{"formula": "ZnSi8P", "sg": "P-3m1", "xc": "r2SCAN", "mean atomic volume [A^3/atom]": 19.9}